When an O atom (bonded to 3 In; 3.05 Å from the defect) at an O vacancy (charge 0; the missing O was bonded to 3 In; nearest metals In at 1.9 Å, In at 2.0 Å, In at 3.0 Å, Zn at 3.3 Å and In at 3.6 Å) in a-InGaZnO$_{4}$ at a low density of 4.75 g/cm³ is calculated with r2SCAN meta-GGA (remark: not checked against measurements; a learned potential made the glass; with the core hole its sign may differ), the initial-state O 1s binding-energy shift (relative to its element's mean in the defect-free film) is -0.25 eV and the initial-state O 1s binding-energy shift (relative to the same atom without the defect) is -0.18 eV.